PBEsol + Boltzmann transport with a constant mean free path predicts that Hf6NiSb2 (P-62m) (r2SCAN-optimized geometry) (remark: not checked against measurements) has a transverse orbital magnetoresistance Δρ/ρ (averaged over three axes, with field times mean free path at 100 T nm) of 0.88 %, a transverse orbital magnetoresistance Δρ/ρ (averaged over three axes, with field times mean free path at 1000 T nm) of 31 %, a longitudinal orbital magnetoresistance Δρ/ρ (averaged over three axes, with field times mean free path at 100 T nm) of 0.46 % and a longitudinal orbital magnetoresistance Δρ/ρ (averaged over three axes, with field times mean free path at 1000 T nm) of 18 %.

transition-state theory on optB88-vdW//r2SCAN+rVV10 predicts that the reaction AlMe2(OiPr) → C5H12AlO* + H* (by C-H scission; AlMe2(OiPr) = isopropoxodimethylaluminium) on clean Mo(110) surface (1.12 nm² slab cell, gas phase at 10 Pa) (remark: r2SCAN+rVV10 missed its lab check on sticking probabilities; a lower path may exist; other bonds change too; with estimated vibrations) has a Arrhenius activation energy of the reaction from the adsorbed state (250 °C) of 0.31 eV, a log10 of the rate constant of the reaction from the adsorbed state in s⁻¹ (250 °C) of 9.7, a log10 of the reverse rate constant in s⁻¹ (250 °C) of 1.3 and a log10 of the reaction probability per collision (250 °C) of 0.0.

r2SCAN-D4//ωB97X-D3(BJ) predicts that the gas-phase ion-pair formation e⁻ + GeMe(NMe2) → GeMe⁺ + NMe2⁻ + e⁻ (remark: not checked against measurements) has a thermochemical threshold energy at 0 K of 9.85 eV.

ωB97M-V/SMD//B3LYP-D4 predicts that the intermediate in the aqueous oxidation of the Si-H bond of Si-H on the dimer of a nine-atom cage cut from Si(100) and capped with H (a cluster model of silicon) by HO2⁻ (3 further explicit waters, etchant at 1 mol/L, multistep oxidation; at this point: adduct) has a Si-H Wiberg bond order (bond to the leaving group) of 0.89, an intrinsic atomic orbital charge on the central Si of 0.41 e, an intrinsic atomic orbital charge on the leaving H of -0.15 e and a Si-O Wiberg bond order (new bond) of 0.38.

harmonic transition-state theory on rev-vdW-DF2 gives the reaction Ru(EtCp)2* + O* → Ru(cyclo[C(CHCH3)CHCHCHCH])(EtCp)* + OH* on Ru(0001) precovered with 5.0 O per nm² (in-plane cell area 1.59 nm²) (remark: this method missed its lab check on clean surfaces' barriers; no saddle, and the path may rise further; may be too fast, as any rise to the separated fragments isn't counted) a log10 of the forward rate constant in s⁻¹ (200 °C, per site at unit coverages) of -0.6, a log10 of the forward rate constant in s⁻¹ (300 °C, per site at unit coverages) of 1.8 and a log10 of the forward rate constant in s⁻¹ (400 °C, per site at unit coverages) of 3.4.

HSE06 at r2SCAN's lattice predicts that the H-O pair (H_i–O_i) in 4H-carborundum (4H polytype, charge state -1, point group Cs) (remark: the structure may be metastable in r2SCAN) has a bond length H-Si (the shortest at the defect) of 1.513 Å and a bond length O-C (at the defect) of 1.396 Å.

HSE06 gives W-site La (La_W) in WO3 (tungstia) (P21/c) (remark: this charge state isn't settled) a distance from the La atom to its nearest neighbour, O (charge +3) of 2.19 Å, a displacement of the La atom from the lattice site (charge +3) of 0.37 Å, a distance from the La atom to its nearest neighbour, O (charge +1) of 2.29 Å, a displacement of the La atom from the lattice site (charge +1) of 0.75 Å, a distance from the La atom to its nearest neighbour, O (charge -1) of 2.24 Å and a displacement of the La atom from the lattice site (charge -1) of 0.50 Å.

r2SCAN-D4//ωB97X-D3(BJ) predicts that the gas-phase dissociative electron attachment e⁻ + GaMe2(NHMe) → GaMe2⁻ + NHMe (remark: not checked against measurements) has a thermochemical threshold energy at 0 K of 2.56 eV.